Simulation summary

With HSE06, we obtain for a (010) slab of SrHN [Pnma] (film thickness 5.8 Å) (remark: doubtful: it includes the strain energy of another functional's geometry) a surface energy σ of 0.87 J m⁻².
Calculations on a (10-10) slab of Sc3As2S [P-3m1] (film thickness 13.1 Å) with PET-MAD-S 1.6 (machine-learned potential) yield a surface energy σ of 1.91 J m⁻².
Calculations on a (010) slab of TiW2NbO8 [Cmm2] (film thickness 3.4 Å) with PET-OMat-S (machine-learned potential) yield a surface energy σ of 0.93 J m⁻².
Calculations on the (100) surface of Ca2Ag3In2 [C2/m] (5.1 Å film) with rMS-RPBEl (remark: doubtful: it includes the strain energy of another functional's geometry) yield a surface energy σ of 0.61 J m⁻².
With MACE-MPA-0+D3(BJ) (machine-learned potential), we obtain for the (010) surface of MgZn3O4 [P21/m] (7.5 Å film) a surface energy σ of 2.02 J m⁻².
Calculations on a (110) slab of NiCuAl [I4mm] (film thickness 4.1 Å) with MACE-MPA-0 (machine-learned potential) yield a surface energy σ of 1.38 J m⁻².
Calculations on a (10-10) slab of RbBS2 [R-3c] (film thickness 7.6 Å) with PET-OMAD-S (machine-learned potential) yield a surface energy σ of 0.29 J m⁻².
With LDA, we obtain for a (11-20) slab of Ti4GaAlN2 [P-6m2] (film thickness 4.5 Å) (remark: doubtful: it includes the strain energy of another functional's geometry) a surface energy σ of 2.61 J m⁻².
Calculations on the (010) surface of MgCd4Se2Te3 [Cm] (6.7 Å film) with MACE-MPA-0+D3(BJ) (machine-learned potential) yield a surface energy σ of 0.40 J m⁻².
With CHGNet 0.3.0 (machine-learned potential), we obtain for a (0001) slab of CrAl3 [P6_3/mmc] (film thickness 6.8 Å) a surface energy σ of 0.64 J m⁻².
Calculations on a (11-20) slab of ZrTiC2 [R-3m] (film thickness 4.8 Å) with r2SCAN yield a surface energy σ of 3.59 J m⁻².
With PET-OMat-S (machine-learned potential), we obtain for a (11-20) slab of RbK3Na2As2 [P3m1] (film thickness 13.3 Å) a surface energy σ of 0.27 J m⁻².
Calculations on the (10-10) surface of Li3YAs2 [P-3m1] (10.9 Å film) with vdW-DF3-opt2 (remark: doubtful: it includes the strain energy of another functional's geometry) yield a surface energy σ of 1.32 J m⁻².
Calculations on the (110) surface of Zr2Co3Si4 [Cmce] (4.8 Å film) with r2SCAN yield a surface energy σ of 2.31 J m⁻².
With EAM (force field), we obtain for a (110) slab of Zr3Au [P4/mmm] (film thickness 6.8 Å) a surface energy σ of 1.25 J m⁻².
With r2SCAN, we obtain for the (110) surface of Ra2YMoO6 [Fm-3m] (8.9 Å film) a surface energy σ of 1.29 J m⁻².
With PET-MAD-S 1.6 (machine-learned potential), we obtain for a (311) slab of Y3Al [Pm-3m] (film thickness 8.5 Å) a surface energy σ of 1.19 J m⁻².
Calculations on a (10-10) slab of TiNi3Zn2 [P-3m1] (film thickness 3.5 Å) with HISS (remark: doubtful: it includes the strain energy of another functional's geometry) yield a surface energy σ of 1.95 J m⁻².
Calculations on a (110) slab of FeNiCu2 [P4mm] (film thickness 3.5 Å) with PBEsol yield a surface energy σ of 2.19 J m⁻².
Calculations on a (001) slab of RhNi5Cu6 [P2/m] (film thickness 18.4 Å) with HSE06 (remark: doubtful: it includes the strain energy of another functional's geometry) yield a surface energy σ of 0.75 J m⁻².
With PET-OMat-S (machine-learned potential), we obtain for a (110) slab of Cs2RbGaF6 [Fm-3m] (film thickness 9.7 Å) a surface energy σ of 0.32 J m⁻².
With MS0, we obtain for a (001) slab of FeAuSb4 [P2_1/c] (film thickness 12.9 Å) (remark: doubtful: it includes the strain energy of another functional's geometry) a surface energy σ of 0.58 J m⁻².
Calculations on the (001) surface of Y3Pt2Ni [P21/m] (10.5 Å film) with HSE06 (remark: doubtful: it includes the strain energy of another functional's geometry) yield a surface energy σ of 1.36 J m⁻².
Calculations on a (11-20) slab of Hf2CSe [R3m] (film thickness 8.4 Å) with PBEsol yield a surface energy σ of 2.33 J m⁻².